bare Ag(111), Cl atom (in Cl4Mo; bonded to Mo, and to 2 Ag of the surface) of the adsorbed product of the step MoCl5 → MoCl4* + Cl*, coverage 0.87 per nm² / r²SCAN+rVV10 (remark: may be in another magnetic state; the product may have lower forms) / bonded Cl–Mo distance 2.48 Å / minimum adsorbate–substrate bond length d(Cl–Ag) 2.78 Å / longest Cl–Ag(surf) bond length 2.81 Å / height along the surface normal, measured from the adsorbate-free slab's topmost heavy atom 2.3 Å